According to LDA, GaIn2P2Sb (#12) (remark: doubtful: it includes the strain energy of another functional's geometry) has an enthalpy of mixing ΔH_mix from the C2/m end members In2GaSb3 and In2GaP3 of 10.46 meV per atom.
At the rMS-RPBEl level, Ga2In4PSb5 (#5) (remark: doubtful: it includes the strain energy of another functional's geometry) shows an enthalpy of mixing ΔH_mix from the C2/m end members In2GaSb3 and In2GaP3 of 2.806 meV per atom.
According to r2SCAN+D4+SOC, Ga2In4P5Sb (#12) (remark: doubtful: it includes the strain energy of another functional's geometry) has an enthalpy of mixing ΔH_mix from the C2/m end members In2GaSb3 and In2GaP3 of 13.60 meV per atom.